First-principles data

crystal	method	remark	surface reaction energy ΔE, each adsorbate in its own cell [eV]
CH3NC* + O* -> CH2NC* + OH* on Ru (0001)	RPBE//rev-vdW-DF2	not checked against measurements	0.75
decomposition step of surface-bound cyclic CH2CH2CH2CH2CH to cyclic CH2CH2CH2CHCH plus adsorbed H on Mo(110)	r2SCAN+rVV10//rev-vdW-DF2	not checked against measurements	-0.69